Simulation summary

[DD-r2SCAN] bixbyite In2O3 in #206, indium-site silver (Ag_In), on the In site with 6 O neighbours at a mean 2.19 Å, net spin 0 μB at charge 0 and 1 μB at charge -1 (remark: the host also self-traps holes; such values missed their lab check): E_em^vert (h⁺ capture, initial q = -1) = 1.23 eV, vertical hole photoionization energy of the defect in charge state 0 = 3.36 eV
[r2SCAN] amorphous In-Zn-O with In:Zn = 2:1, O atom (bonded to 3 In; to 2 In and 1 Zn without the defect; 1.90 Å from the defect) at an O vacancy (charge +2; the missing O was bonded to 3 In; nearest metals In at 2.0 Å, In at 2.0 Å, In at 2.2 Å, In at 3.4 Å and In at 3.4 Å) (remark: such values missed their lab check; a learned potential made the glass): C_Q (e²qQ/h) of ¹⁷O = 5.96 MHz, quadrupolar asymmetry parameter η_Q = 0.69
[RPBE on r2SCAN geometries] TiSi in Pnma, K on Si's site, rich limits set by the pure elements or spontaneous vacancies, ignoring other compounds (remark: not checked against measurements): heat of solution of bulk potassium at the Ti-rich limit = 5.41 eV, heat of solution of bulk potassium at the Si-rich limit = 6.89 eV
[BEEF-vdW on rescaled rev-vdW-DF2 geometries] inward hopping of F atoms at the Al-terminated (001) facet of θ-CuAl2, 1.4 F atoms/nm², from its most stable site up to 2.15 Å deep to that 2.15 to 5 Å deep (remark: not checked against measurements): effective barrier for the overall process, ZPE not included = 0.48 eV
[PBEsol on HSE06 geometries] alpha-Al2O3 in R-3c, Ga on Al's site next to interstitial O, charge -1, spin 1/2, about C1 symmetry, nucleus: O with 3 Al at 1.85 to 2.05 Å and 1 O at 1.86 Å, part of the defect, 1.86 Å from the atom with the most spin (remark: this charge is never the stable one): ¹⁷O isotropic hyperfine coupling constant = -52.7 MHz, ¹⁷O anisotropic hfi parameter (A∥ − a)/2 = -73.1 MHz, ¹⁷O C_Q = -5.71 MHz, local spin population from Voronoi analysis = 0.421 electrons
[PBEsol + transition-state theory with r2SCAN vibrations] the Si adatom on Pd-terminated Fe2P-type Pd2Si(11-20), ideal cut, lowest-energy termination (remark: the same calculation in r2SCAN missed its lab check on pure metals' adatoms; the vibrations may not be converged with the k-points; a lower path may exist; no saddle was resolved above the path's highest minimum; the saddle point is unconfirmed; this ideal face wouldn't be stable in equilibrium; the crystal distorts easily, so it may depend on the cell; may be far off, as the crystal is nearly unstable; an unusually large prefactor, for which the harmonic approximation is untested): log₁₀(D_∥ / cm² s⁻¹) of the defect at 300 °C, parallel to [001] = -7.1, log10 surface mass diffusivity δD [cm³/s], stoichiometric crystal, [001] direction, 100 °C = -32.2, log10 surface mass diffusivity δD [cm³/s], stoichiometric crystal, [001] direction, 300 °C = -25.3, log10 surface mass diffusivity δD [cm³/s], stoichiometric crystal, [001] direction, 400 °C = -23.5
[r2SCAN+rVV10] Ge(111):H (1 H per top Ge), etch step (*Ge)GeH(OH)2 + HF(g) → *GeH + GeHF(OH)2(g) (HF breaking the last Ge-Ge back bond), 1.25 nm² cell: outward dipole moment of the cell at the TS relative to the unreacted surface = -0.11 e Å, charge q on the reacting F at the TS geometry by Hirshfeld partitioning = -0.24 e, charge q on the reacting H at the TS geometry by Hirshfeld partitioning = 0.00 e, post-reaction outward dipole of the simulation cell minus that of the pre-reaction surface (any gas-phase product excluded) = 0.03 e Å
[r2SCAN] an extra W atom in amorphous HfO2, mean over cells' lowest sites (remark: not checked against measurements; a learned potential made the glass): (6+/5+) level relative to the valence band maximum = 1.83 eV, (5+/4+) level relative to the valence band maximum = 2.38 eV, (4+/2+) level relative to the valence band maximum = 2.76 eV, (2+/0) level relative to the valence band maximum = 3.16 eV
[r2SCAN on r2SCAN+rVV10 geometries] WO3 (amorphous), reaction W-O + H2O → W-OH + H-O of one molecule with one W-O bond, lowest found in a search over such bonds (remark: the same calculation in r2SCAN+rVV10 missed its lab check on reaction energies; a learned potential made the glass; its cells are open ones, with large voids; the search is unsure in glasses with a metal): energy change on reaction, starting from the free gas and the gas-free glass (negative when favoured) = -1.14 eV
[r2SCAN] MgZnO2 (Pmc21) with Mo on 6.25% of the Mg sites (1.3×10²¹ cm⁻³), ordered alloy, periodic array of neutral dopants, at the undoped r2SCAN lattice, site symmetry 1, no spin-orbit coupling (remark: the same calculation in HSE06 missed its lab check; another form is close in energy, and other methods may prefer it): height of the Fermi level above the valence band top = 3.696 eV, upward shift of the absorption onset energy = 1.039 eV, electron effective mass from the plasma frequency = 0.565 mₑ, ħω_p = 1.80 eV
[PBEsol] Ni in #225, B step edge (close-packed, triangular microfacet) on the (111) face, unreconstructed, one layer high, from the vicinal (331) surface with terraces 5.0 Å wide, for the Ni atom with 11 neighbours within 2.94 Å: z − z_bulk (z along the outward normal of the vicinal surface) = 0.03 Å, mean bond-length relaxation (d − d_bulk)/d_bulk = -0.3 %, mean energy of the filled d states (E_F set to zero) = -2.04 eV, local magnetic moment = 0.63 Bohr magnetons
[HSE06 on r2SCAN+rVV10 geometries] Ca-doped wurtzite ZnS with Ca on 25% of cation sites, stress-free, one quasi-random Zn36Ca12S48 cell (remark: this method missed its lab check): computed energy gap (counting any defect levels) = 3.5 eV